Computed values

Sr₂ZrPbO₆ (strontium zirconium lead oxide) in Pmm2, orthorhombic, at 6 GPa | GGA-PBEsol (remark: doubtful) | directionally averaged hole effective mass (harmonic mean): 1.077 m_e
NaCuO in I4/mmm, +2% biaxial strain in the (001) plane, other dimensions held | DFT-LDA | directionally averaged hole effective mass (harmonic mean): 3.295 m_e | strain energy Es: 5.641 meV per atom | average in-plane stress (σxx + σyy)/2 (tensile > 0): 3.005 GPa